DFT results

At the r2SCAN level, an O atom (bonded to 1 In and 3 Zn; 2.90 Å from the defect) at an O vacancy holding one H (charge +1; as H on metal; the missing O was bonded to 1 In and 3 Zn; nearest metals Zn at 1.9 Å, In at 1.9 Å, Zn at 2.1 Å, Zn at 2.6 Å and Zn at 3.3 Å) in amorphous In-Zn oxide (In:Zn = 1:1) (remark: such values missed their lab check; a learned potential made the glass; the sign means little, as η is near 1) shows a ¹⁷O NMR quadrupolar coupling parameter C_Q of -2.14 MHz and an asymmetry parameter of the nuclear quadrupole interaction of 0.96.